First-principles data

With DFT-r2SCAN, we obtain for In2GeTe (I-42d) a max. principal κL (300 K, BTE, r2SCAN) of 5.72 W m-1 K-1 and a relative increase in r²SCAN κ_lat at T = 300 K on removing phonon-isotope scattering of 1.18 %.
Calculations on Na2PdP (Cmcm) with DFT-PBEsol yield a modulus of rigidity of 18 GPa and an E-modulus of 47 GPa.
Calculations on Ti3GeO8 (C222, no. 21) with DFT-HSE06 yield a κL along a at 300 K (HSE06, BTE) of 13.18 W m-1 K-1, a lattice thermal conductivity along the b axis at 300 K from the Boltzmann transport equation with HSE06 of 9.39 W m-1 K-1, a κL,c (300 K, BTE, HSE06) of 13.10 W m-1 K-1, a κ-weighted median phonon MFP (HSE06, BTE, 300 K) of 39.9 nm, an average lattice thermal conductivity without isotope scattering at 300 K from the Boltzmann transport equation using HSE06 of 11.97 W m-1 K-1 and a Γ_4ph/Γ_total of heat-carrying modes (300 K, BTE, HSE06) of 6.1 %.
With DFT-r2SCAN, we obtain for Ag2AsSe3 (Imm2, no. 44) a cell volume per atom of 26 Å3/atom.